| Compound | Symmetry | Case | Theory | Remark | Result |
|---|---|---|---|---|---|
| Ag1 Cs2 I5 Pd1 | P4/mmm | - | r²SCAN+rVV10 | - | electron effective mass 0.23 m_0 |
| Al1 H1 O3 Sr2 | I4mm | - | an optimally tuned hybrid (PBE-based) | - | optimally tuned short-range exact-exchange fraction 28.2 %; position variance ⟨r²⟩ − ⟨r⟩² of the tuning Wannier function 1.26 Å² |
| ordered Mg0.25Hg0.5Zn0.25S | Pmn2_1 | - | DFT-r2SCAN | - | formation enthalpy -0.75 eV atom⁻¹ |
| Cu2GaAlS4 | I-4 | temperature: 300 | Boltzmann equation in r²SCAN | - | average lattice thermal conductivity at 300 K (r2SCAN) 8.3 W/m-K; smallest eigenvalue of the κ_L tensor at 300 K (r2SCAN-BTE) 8.09 W/m-K; highest-to-lowest directional ratio of lattice thermal conductivity κ_l at 300 K obtained by solving the BTE with r2SCAN force constants 1.03; average frequency-normalised phonon linewidth at 300 K (Boltzmann transport, r2SCAN) 2.7 %; wave-like tunneling fraction of the lattice thermal conductivity at 300 K from the Boltzmann transport equation with r2SCAN 1 % |
| Ba1 S3 Te1 | P2_1/m | - | r²SCAN with independent particles and HSE06's gap, where absorption reaches 1 per μm | 0.37 eV above the gap | absorption onset (α = 1 μm⁻¹) 2.87 eV |
| K7NaSe3 | P63mc | - | r²SCAN+rVV10 | - | average volume per atom 35.8 Å^3/atom |
| gadolinium fluoride | P6_3/mmc | - | DFT-r2SCAN | - | average volume per atom 12.1 Å^3/atom |
| beryllium pyrophosphate | C2 | - | r²SCAN+rVV10 | - | net magnetization 0.00 μB/atom |